Simulation summary

Crystal & Case & Functional & Remark & r(O-Si) [Å] & d(O–Al_ads) [Å] \\
\hline
silanol-terminated SiO2 (α-cristobalite, (101) face) with 4.9 single ≡Si–OH sites per nm² & surface O atom (bonded to Si, and to Al of the adsorbate; 0.3 Å below the adsorbate-free surface's top heavy atom) beside the adsorbed product of the step O-AlMe2* + H2O → O-AlMe(OH)* + CH4 (earlier: AlMe3 monomer binds at O-H and loses Me as CH4), adsorbed at a surface density of 0.61 × 10¹⁴ per cm² & r²SCAN+rVV10 & the product may have lower forms & 1.59 & 1.73 \\